Simulation summary

Compound  Case  Functional  Remark  Barrier for 10 Å migration out of its deepest site [eV]
extra Sr atom in amorphous phosphosilicate with eight Si per P  charge +2, mean over cells  HSE06 on r2SCAN geometries  not checked against measurements; the glass is a bond-switching model  1.92
an extra Ag atom in amorphous SiO2 of ordinary density, built by bond switching  charge +1, mean over cells  DD-PBE0 on r2SCAN geometries  not checked against measurements; the glass is a bond-switching model  0.48